Q: What does r2SCAN give for amorphous Ta71Hf22Zr7 oxide (remark: a learned potential made the glass)?
A: The static relative permittivity is 19.402.

Task: estimate the r2SCAN result for amorphous hafnium aluminum lanthanum oxide (Hf$_{0.66}$Al$_{0.2}$La$_{0.14}$O$_{1.83}$) (remark: a learned potential made the glass).
Answer: static relative permittivity 19.574